Computed values

r2SCAN+rVV10 run on 1L InSe in contact with As (0001) finished: unrelaxed work of separation = 0.228 J/m², spacing = 3.37 Å, work function of the contact = 4.652 eV, change of vacuum level on adding the sheet = -0.005 eV
r2SCAN+rVV10 with HSE06 band edges run on F-43m GaSb(100) on Pnma MoO3(100) finished: valence offset (film less substrate) = 3.12 eV, conduction offset (film less substrate) = 0.53 eV
r2SCAN meta-GGA run on 4H-SiC(0001)/TiN(111) heterointerface with B atoms occupying Si sites, 3.05·10¹⁴ at./cm² (remark: the Fermi level reaches a band edge; the cell has a built-in field; an idealized interface; this method failed its lab check on Si and Ge) finished: electron barrier = 2.60 eV, hole barrier = 0.00 eV
r2SCAN+rVV10 run on GaSb (110)/CrSi2 (10-10) interface finished: shortest distance across = 2.60 Å